Simulation summary

r2SCAN+rVV10 gives C32H26N2O2S4 in P-1 a volume of 10.0 Å3/atom.
r2SCAN+U gives trigonal CsPuMo2O8 in #164 a volume of 22.1 Å3/atom.
r2SCAN gives hexagonal ZrAuZn in #189 a volume of 18.2 Å3/atom.
r2SCAN+rVV10 gives trigonal ordered In0.5Ga0.5Se0.5S0.5 in #164 a volume of 25.5 Å3/atom.
r2SCAN gives cubic Zr3Ni6Si2 in #229 a volume of 13.6 Å3/atom.
r2SCAN predicts that Li3Y2PuS6 in C2/m has a volume of 20.8 Å3/atom.
r2SCAN gives tetragonal Sc5Mg4Hf in #123 a volume of 23.4 Å3/atom.
r2SCAN predicts that tetragonal Mn3Co in #123 has a volume of 13.1 Å3/atom.
r2SCAN gives HfCrGe in Pnma a volume of 16.7 Å3/atom.
r2SCAN gives monoclinic VPd8Zn2 in #12 a volume of 14.5 Å3/atom.
r2SCAN predicts that rhombohedral Au2SiBi in #166 has a volume of 21.1 Å3/atom.
r2SCAN gives monoclinic Ca6CuIn3 in #11 a volume of 28.9 Å3/atom.
r2SCAN predicts that orthorhombic V3Ir2Pt3 in #71 has a volume of 14.3 Å3/atom.
r2SCAN gives La6PdGe2 in P-62m a volume of 29.4 Å3/atom.
r2SCAN+U predicts that monoclinic V2MoF8 in #12 has a volume of 12.8 Å3/atom.
r2SCAN predicts that orthorhombic ScZr3 in #59 has a volume of 23.6 Å3/atom.
r2SCAN predicts that tetragonal Sc2Pd9Cu in #123 has a volume of 15.2 Å3/atom.
r2SCAN gives tetragonal Ba2SrIn in #99 a volume of 49.9 Å3/atom.
r2SCAN gives orthorhombic Ho3InS6 in #58 a volume of 21.0 Å3/atom.
r2SCAN predicts that tetragonal ordered TiTa0.5Nb2.5 in #139 has a volume of 17.8 Å3/atom.
r2SCAN+rVV10 predicts that orthorhombic Rb2PtAs in #63 has a volume of 29.3 Å3/atom.
r2SCAN predicts that Sc2In in P-62m has a volume of 23.6 Å3/atom.
r2SCAN gives cubic ScMgZnAl in #216 a volume of 18.3 Å3/atom.
r2SCAN+U predicts that monoclinic TlPb2NpCl8 in #10 has a volume of 33.5 Å3/atom.
r2SCAN+rVV10 gives tetragonal Sr2Sc2Sb2S in #139 a volume of 28.2 Å3/atom.
r2SCAN+rVV10 predicts that orthorhombic PbSe3 in #62 has a volume of 28.5 Å3/atom.
r2SCAN predicts that tetragonal CaSc2In9 in #123 has a volume of 23.6 Å3/atom.
r2SCAN+rVV10 gives triclinic InSe3 in #1 a volume of 29.8 Å3/atom.
r2SCAN predicts that triclinic CdZn2(BO3)2 in #1 has a volume of 11.1 Å3/atom.
r2SCAN gives tetragonal Cs3Pb2F7 in #139 a volume of 23.8 Å3/atom.
r2SCAN gives monoclinic Ba2HgB2S6 in #12 a volume of 23.9 Å3/atom.
r2SCAN gives tetragonal Hf2IrIn in #123 a volume of 19.4 Å3/atom.